Computed values

compound; symmetry; method; result
Br6 Cr1 Ti1; #84; r2SCAN+U+rVV10; E_form -1.16 eV per atom
Ag1 Ge1 Sc1; #216; r2SCAN+rVV10; E_form -0.41 eV per atom
Cl3 Cs1 Pd1; #194; r2SCAN+rVV10; calculated energy band gap 1.27 eV
La1 Mg3 N3; #162; r2SCAN meta-GGA; "volumetric mass density 4.11 g/cm3; E_hull (compound itself excluded from the hull) 204 meV/atom; cohesion energy 4.24 eV per atom"
Ga2 Np1; #194; r2SCAN meta-GGA; volume 21.7 Å3/atom
B2 Ni1 Ta1; #62; r2SCAN meta-GGA; Ni d-band mismatch vs. Pd (occupied states) 0.40 eV
Cd1 Li2 O8 Ti3; #166; r2SCAN meta-GGA; E_form -2.78 eV per atom
B5 Sc1 W4; #63; r2SCAN meta-GGA; magnetic moment 0.00 μB per atom
hexagonal CoNiP; -; r2SCAN meta-GGA; E_form -0.51 eV per atom
BaPd2Sb2; I4/mmm; r2SCAN+rVV10; volume 24.6 Å3/atom
Cu1 F6 Ga1; #102; r2SCAN meta-GGA; "volumetric mass density 4.53 g/cm3; E_hull (compound itself excluded from the hull) 41 meV/atom; cohesion energy 3.74 eV per atom"
Ag1 Bi1 Cl6; #148; r2SCAN+rVV10; "volumetric mass density 4.28 g/cm3; E_hull (compound itself excluded from the hull) 95 meV/atom; cohesion energy 2.45 eV per atom"